[B3LYP-D4/C-PCM with 12 explicit outer waters] aqueous-phase [Au(OH)(H2O)], linear, spin multiplicity 1: mean Au–OH bond distance = 2.014 angstrom, average gold–water bond length = 2.076 angstrom, average number of hydrogen bonds donated to outer-sphere water molecules = 2.7, mean number of H-bonds accepted by the solute from the outer waters = 3
[B3LYP-D4/C-PCM with 12 explicit outer waters] [Au(OH)2]⁻ in aqueous solution, linear, spin multiplicity 1: mean Au–OH bond distance = 2.026 angstrom, average number of hydrogen bonds donated to outer-sphere water molecules = 1.7, mean number of H-bonds accepted by the solute from the outer waters = 4